{"formula": "ordered GaSe0.5S0.5", "sg": "P63mc", "case": "freestanding sheet, 2 layers", "xc": "DFT (LDA)", "calculated smallest direct gap [eV]": 1.685}